Simulation summary

Formula  Space group  Method  Result
Pd9PtAl2  P4/mmm  DFT (r2SCAN)  absorption cross section per unit volume of a small sphere in water from 400 to 700 nm 17 μm²/μm³; absorption cross section per unit volume of a small sphere in water from 700 to 1350 nm 3.3 μm²/μm³
orthorhombic Ba4SrAu2  Ima2  DFT (r2SCAN)  V/N 49 Å3/atom
monoclinic Ca2YTcO6  P21/c  DFT (r2SCAN)  energy above hull (E_hull) 25 meV/atom; cohesive energy (E_coh) 6.03 eV atom⁻¹; ρ_calc 4.71 g/cc
cubic Cs2LiCmAt6  Fm-3m  r2SCAN+rVV10  total magnetic moment 0.00 μB per formula unit
YIr3B2  P6/mmm  DFT (r2SCAN)  DOS at E_F 0.30 per eV per atom
RaFeCl4  I4122  r2SCAN+U+rVV10  energy above hull (E_hull) 82 meV/atom; ρ_calc 3.47 g/cc; E_form (SOC) -1.972 eV atom⁻¹
triclinic C16H13N3S  P-1  r2SCAN+rVV10  elastic constant C11 29.2 GPa; elastic constant C12 12.8 GPa; elastic constant C13 9.4 GPa; elastic constant C22 15.8 GPa; elastic constant C23 8.1 GPa; elastic constant C33 28.4 GPa
triclinic C20H16N14Ni  P-1  r2SCAN+rVV10 shifted to the HSE06 gap  refractive index at 589 nm in a direction 39° from the a axis 1.75; principal refractive index at 589 nm (28° from b) 1.77; n(589 nm) at 7° from c 1.86